Calculated properties

formula; space group; case; method; remark; result; lab value
bare (111) face of Cu; -; one impact of a neutral 50 eV Ar atom, incidence along the surface normal, lateral distance 0.71 Å to one Cu at the top and 1.90 Å to another Cu at the top, slab temperature 0 K; r2SCAN molecular dynamics; "not checked against measurements; one trajectory, not a mean"; "number of lost slab bonds between the atoms that remain, after relaxing 18; count of newly formed bonds among the remaining slab atoms after relaxation 13"; -
V_O–S complex near the Si(001)/Si4O5N2 interface; -; at a depth of 0.3 Å in amorphous Si4O5N2 from interface 1; HSE06; "one site in one model; not checked against measurements"; "E_b(S) at constant q = 0 (vs. free S atom, E_b > 0 means bound) 3.83 eV; E_bind (isolated S atom reference, E_F = E_VBM(Si), > 0 if bound) 3.83 eV; S binding energy with respect to the isolated atom, Fermi energy at the centre of the Si band gap (positive if binding is favourable) 3.83 eV; dissociation energy to release a free S atom with the Fermi level at the CBM of Si (positive if bound) 3.83 eV"; -
amorphous In-Ga-O with In:Ga = 2:1; -; "O atom (bonded to 1 In and 2 Ga; 3.16 Å from the defect) at interstitial H (charge +1; as a hydroxyl; nearest metals In at 2.3 Å, In at 2.6 Å, In at 2.7 Å, In at 2.7 Å and Ga at 3.0 Å)"; r2SCAN; "such values missed their lab check; a learned potential made the glass"; "¹⁷O C_Q -3.90 MHz; EFG asymmetry parameter η 0.57"; -
TiN(553); Fm-3m, no. 225; Ti-terminated (111) terraces with unreconstructed steps, runner-up edge termination in PBEsol at μ halfway between the pure-element limits, least-coordinated atom Ti with 2 neighbours, N-poor by 0.33 atoms per period relative to bulk plus terraces; LDA on rescaled PBEsol geometries; not checked against measurements; workfunction 4.28 eV; TiN (Fm-3m): work function = 4.7 eV
Al_Si near the interface of SiO2 with the polar (0001) and (000-1) faces of 4H-SiC; -; depth 5.9 Å in 4H-SiC from interface 1, Si-face (0001) 4H-SiC/SiO2, 4-fold C-coordinated site; HSE06; "one site in one model; shallow levels aren't counted"; "favored charge state with the Fermi energy at the 4H-SiC VBM 0.00 e; stable charge state at the CBM of 4H-SiC -1 e"; -
free-standing β-Ga2O3 (010) slab (C2/m phase) with 10 cation layers; -; bare slab, lateral cell dimensions optimized, areas based on the original cut, indices in the 12.2 × 3.0 × 5.8 Å basis; r2SCAN+rVV10; not checked against measurements; "smaller principal in-plane strain with respect to bulk, tensile positive -2.73 %; ε_1, the larger in-plane principal strain relative to bulk (tensile positive) 1.37 %; energy lowering from in-plane lattice relaxation 9.1 meV per cation"; -
hydroxylated (-111) face of monoclinic-phase HfO2 with singly coordinated OH at 2.3 nm⁻² and bridging OH at 2.3 nm⁻²; -; band of the O-H stretch of hydrogen-bonded OH bonded to two Hf (one mode per cell) at the reacting site before the step O-H* + AlMe3 → O-AlMe2* + CH4, simulation cell of 1.3 nm²; rev-vdW-DF2; -; mean length of the bonds involved in the stretch 1.012 Å; -
wurtzite AlN; P63mc; Hf on Al's site, charge -1, spin 1, about Cs symmetry, nucleus: Al with 4 N at 1.90 to 1.94 Å, 2.9 Å from the atom with the most spin, mean of 2 alike; HSE06; "the ground state is unsure; the isotropic part lacks core polarization"; "²⁷Al isotropic hyperfine coupling constant 8.84 MHz; b(²⁷Al) = (A_∥ − A_iso)/2 5.00 MHz"; -
BHCl2* → BHCl* + Cl* on Rh(100); -; -; r2SCAN+rVV10//rev-vdW-DF2; not checked against measurements; reaction energy with each species adsorbed separately -0.71 eV; -
gas-phase reaction MoO2Br2 + Si(NH2)(OSiH3)3 → MoO(OSi(OSiH3)3)(NH2)Br2; -; "second reactant: a molecular model of an amino group on oxide; surface modeled: silicon oxynitride"; ωB97X-D3(BJ); the new group bends back onto the metal, which a surface may not allow; "partial charge on the product's molybdenum atom (Hirshfeld scheme) 0.87 e; Hirshfeld charge of the reaction-site Si atom in the product 0.58 e"; -
the reaction Al(N(CH3)2)(iPr-amd)* → Al(iPr-amd)* + N(CH3)2* on Al/Cu-terminated η2-CuAl(001) (axes b < c < a); -; iPr-amd: N,N'-diisopropylacetamidinate; RPBE//rev-vdW-DF2; this method puts whole depositions too far uphill; reaction energy with each species adsorbed separately 0.66 eV; -
gaseous Mo(vtms)(CO)4; -; name: tetracarbonyl(vinyltrimethylsilane)molybdenum; binary-encounter-Bethe (BEB) theory on G0W0 levels//ωB97X-D3(BJ); "not checked against measurements; a structure keeps a stray imaginary mode"; "50 eV total electron ionisation (EI) cross-section 34.3 Å²; 70 eV total electron ionisation (EI) cross-section 36.6 Å²; 100 eV total electron ionisation (EI) cross-section 35.9 Å²; 200 eV total electron ionisation (EI) cross-section 28.9 Å²; 500 eV total electron ionisation (EI) cross-section 17.2 Å²; 1000 eV total electron ionisation (EI) cross-section 10.5 Å²"; -
interstitial H near the interface of HfO2 on In-terminated InP(001); -; 6.2 Å into the InP from interface 2, the lower cation-terminated (001) face of InP against HfO2, bonded to 1 P at charge +1, bonded to 1 In at charge -1; r2SCAN; "one site in one model; one charge is only metastable; its depth differs with its charge; the same calculation in HSE06 missed its lab check"; "thermodynamic charge transition level ε(+1/0) referenced to the InP valence band maximum 1.37 eV; thermodynamic charge transition level ε(+1/-1) referenced to the InP valence band maximum 1.02 eV"; -
Pb-doped GaN (P63mc, 6.25% of Ga sites substituted, 2.7×10²¹ cm⁻³); -; neutral dopants in a periodic supercell, undoped r2SCAN lattice parameters, without SOC; LAK on r2SCAN geometries; "not checked against measurements; its carriers are neither clearly free nor bound; the conduction band edge is ill-defined"; "shift of the lowest majority-spin component of the split CBM relative to the undoped CBM -1.257 eV; spectral weight of the lowest-energy component of the split conduction band edge E_c for majority-spin electrons 53 %; doping-induced shift of the second-lowest sublevel of the split conduction band edge (majority spin) 0.644 eV; spectral weight of the second-lowest level into which the conduction band edge splits, majority spin 45 %"; -
reaction of MoOF4 with SiHCl3 to form MoO(SiCl3)F3 and HF in the gas phase; -; -; ωB97X-D3(BJ); -; "change in entropy from reactants to products at 298 K and 1 bar -8.4 J/(mol K); ΔZPVE from reactants to products -3.1 kJ/mol"; -
gaseous YCl2(NCO); -; name: dichloro(isocyanato)yttrium; binary-encounter-Bethe (BEB) theory on G0W0 levels//ωB97X-D3(BJ); not checked against measurements; "100 eV total electron ionisation (EI) cross-section 15.2 Å²; 200 eV total electron ionisation (EI) cross-section 12.1 Å²; 500 eV total electron ionisation (EI) cross-section 7.16 Å²; 1000 eV total electron ionisation (EI) cross-section 4.35 Å²"; -
wet-etch step in which OH⁻, with N(CH3)4⁺ present, breaks the Si-Si bond of Si(OH)2-Si on an edge of a ten-atom silicon cluster terminated by H (cluster model of the (100) Si face), in aqueous solution; -; 1 M pre-complexed etchant, +3 explicit H2O, associative route; ωB97M-V/SMD//B3LYP-D4; this method missed its lab check; electronic energy change from the isolated reactants to the product complex -179.0 kJ/mol; -
wurtzite GaN; -; Zn-Be pair (Zn_Ga–Be_Ga), total magnetic moment 1 μB for q = -1 and 0 μB for q = -2; DD-r2SCAN; the pair isn't bound at some charges; "ΔQ (-1/-2) 2.12 amu^½ Å; largest atom displacement on changing charge state, -1/-2 0.21 Å"; -
Ge(111) with a single hydrogen atom chemisorbed on each first-layer germanium atom; -; "etch step (*Ge)Ge(OH)3 + H2O(g) + NH3(g) → *GeH + Ge(OH)4(g) + NH3(g) (H2O breaking the last Ge-Ge back bond, with NH3 as the proton's relay; once the site has reacted with 2 H2O), in-plane cell area of 1.25 nm²"; rev-vdW-DF2//r2SCAN+rVV10; r2SCAN+rVV10 missed its lab check on barriers; "forward barrier from the adsorbed state 0.91 eV; E_TS (relative to separated reactants) -0.05 eV; effective activation energy E_a,eff (largest rise from any state to any subsequent state, desorption included) 1.10 eV"; -
amorphous Ga-Zn-O with Ga:Zn = 1:2; -; "Ga atom (bonded to 4 O; 3.14 Å from the defect) at an O vacancy (charge +2; the missing O was bonded to 4 Zn; nearest metals Zn at 2.2 Å, Zn at 2.6 Å, Zn at 2.8 Å, Ga at 3.1 Å and Zn at 3.3 Å)"; HSE06 on r2SCAN geometries; "such values missed their lab check; a learned potential made the glass; includes a lasting rearrangement of the glass"; ⁷¹Ga QCC (C_Q) 18.7 MHz; -
h-BN; P63/mmc, no. 194; C substitutional on B (C_B), using measured cell parameters, net charge -1; r2SCAN; such values missed their lab check; "N 1s core-electron binding energy shift ΔCEBE referenced to defect-free bulk (initial-state model, mean of 3 atoms at a distance of 1.5 Å from the defect centre) -0.78 eV; N 1s core-electron binding energy shift ΔCEBE referenced to defect-free bulk (initial-state model, mean of 3 atoms at a distance of 2.9 Å from the defect centre) -0.97 eV; ΔE_B(N 1s) w.r.t. perfect bulk (initial-state approx., 1 atom, 3.1 Å from defect center) -0.98 eV"; -
ZnGaInO4; P2/m, no. 10; Os substitutional on Ga (Os_Ga), Ga and Zn ordered in rows, charge 0, spin 3/2, about Cs symmetry, nucleus: Os with 5 O at 1.95 to 2.22 Å, part of the defect and with the most spin; DD-PBE0 on HSE06 geometries; -; spin density integrated over the atom's Voronoi cell 2.203 electrons; -
amorphous In-Zn-O with In:Zn = 2:1; -; "O atom (of a hydroxyl; neighbours Zn at 2.13 Å (which has 5 O), In at 2.17 Å (6 O), In at 2.27 Å (6 O); H at 0.978 Å; 0.98 Å from the defect) at interstitial H (charge +1; as a hydroxyl; nearest metals Zn at 2.4 Å, In at 2.5 Å, Zn at 2.5 Å, In at 2.9 Å and Zn at 3.1 Å), 1 eV smearing, energy calibration from the experimental ZnO peak position"; r2SCAN with half a core hole; "such values missed their lab check; a learned potential made the glass"; "O K-edge absorption onset at a cross section of 0.25 Mb 533.50 eV; absorption-weighted mean photon energy ⟨E⟩ at the O K edge from 528 to 548 eV 540.00 eV; O K-edge XAS peak position (1st of 2 peaks) 536.9 eV; O K-edge XAS peak position (peak 2 of 2) 540.2 eV"; -
elementary step CH3CCHC* → CH2CCHC* + H* on the Al/Cu-terminated θ-CuAl2(101) surface; -; -; rev-vdW-DF2; this method missed its lab check; activation barrier relative to the adsorbed reactant 1.48 eV; -